Within GGA-PBEsol, Na4NiPdAs4 (space group C2/m) is found to have a formation energy per atom of -0.4 eV/atom.

CdSn3S3Te (space group Pmm2) was studied in GGA-PBEsol, where its formation energy per atom equals -0.4 eV/atom.

Within SevenNet-0 (machine-learned potential), Ca2SbTaO6 (space group I4/m, tetragonal) is found to have a formation energy per atom of -2.5 eV/atom.

Within PBE+D3(BJ), VPtTe4 (space group P2/m, monoclinic) is found to have a formation energy per atom of -0.3 eV/atom.

Within PET-OMAD-S (machine-learned potential), Au6SnGe (space group Pmm2) is found to have a formation energy per atom of 0.0 eV/atom.

In3Ga2N2As3 (space group R3m) was studied in SevenNet-0 (machine-learned potential), where its formation energy per atom equals 0.1 eV/atom.

Measurements on Si3N4 (β, P63) find a formation enthalpy of -852 kJ/mol, or -1.261 eV/atom. Within AM05, willemite-II Si3N4 (space group I-43d, cubic) is found to have a formation energy per atom of -1.1 eV/atom.

Within GGA-PBEsol, CdZnO2 (space group P3m1) is found to have a formation energy per atom of -1.2 eV/atom.

Within GGA-PBEsol, ordered Sn0.5Si0.5O2 (space group P2, monoclinic) is found to have a formation energy per atom of -2.1 eV/atom.

Na6CS (space group P-6m2, hexagonal) was studied in GGA-PBEsol, where its formation energy per atom equals 0.2 eV/atom.

Pb2SnHf3O9 (space group P4/mmm, tetragonal) was studied in GGA-PBE (remark: doubtful), where its formation energy per atom equals -2.5 eV/atom.

As measured, SiC (cubic, beta, F-43m) has a formation enthalpy of -65.3 kJ/mol (298.15 K). Within PET-MAD-S 1.6 (machine-learned potential), 33R-SiC (space group R3m) is found to have a formation energy per atom of -0.3 eV/atom.

PbSnO3 (space group Amm2, orthorhombic) was studied in GGA-PBE, where its formation energy per atom equals -1.3 eV/atom.

Within RPBE, anti-Ruddlesden-Popper Ba4Sb2O (space group I4/mmm) is found to have a formation energy per atom of -1.6 eV/atom.

Within GGA-PBEsol, Pb3S2Se (space group P-3m1) is found to have a formation energy per atom of -0.6 eV/atom.

Zn6SeSTe4 (space group P3, trigonal) was studied in r²SCAN, where its formation energy per atom equals -0.6 eV/atom.

Ba3ZrTi2O9 (space group P4mm, tetragonal) was studied in PW91 (remark: doubtful: it includes the strain energy of another functional's geometry), where its formation energy per atom equals -3.3 eV/atom.

Within GGA-PBE, ZrTaSe2Te2 (space group P2/m, monoclinic) is found to have a formation energy per atom of -0.8 eV/atom.

Within r2SCAN+D3(BJ), TaNbS2Se2 (space group P3m1, trigonal) is found to have a formation energy per atom of -1.1 eV/atom.

Ca3Au3SbPAs (space group P-6, hexagonal) was studied in MACE-MPA-0 (machine-learned potential), where its formation energy per atom equals -0.8 eV/atom.

Within r²SCAN, SrPbHf2O6 (space group I-42m, tetragonal) (remark: doubtful: it includes the strain energy of another functional's geometry) is found to have a formation energy per atom of -3.3 eV/atom.

YPt2PbP (space group P4/nmm, tetragonal) was studied in PET-MAD-S 1.6 (machine-learned potential), where its formation energy per atom equals -0.7 eV/atom.

SnCP2H5I3 (space group Amm2, orthorhombic) was studied in GGA-PBE, where its formation energy per atom equals 0.0 eV/atom.

Within PET-OMat-S (machine-learned potential), Ge3P4 (space group P63/m, hexagonal) is found to have a formation energy per atom of 0.2 eV/atom.